compound; symmetry; method; remark; result
Au2Se3; Fdd2, no. 43; PBE; doubtful; "Voigt–Reuss–Hill shear modulus 13.13 GPa; Young's modulus (Voigt–Reuss–Hill average) 35.00 GPa; ν_VRH 0.332; polycrystalline longitudinal sound velocity 2.469 km/s; S-wave velocity of the polycrystalline material 1.237 km/s; Debye temperature from elastic wave velocities 142.4 K"
Ru2GeSi; Fm-3m; SevenNet-l3i5 (machine-learned potential); -; "Voigt–Reuss–Hill shear modulus 31.00 GPa; Young's modulus (Voigt–Reuss–Hill average) 89.29 GPa; elastic stiffness coefficient c11 316.4 GPa; elastic stiffness coefficient c12 213.9 GPa; elastic stiffness coefficient c44 21.88 GPa; ν_VRH 0.440"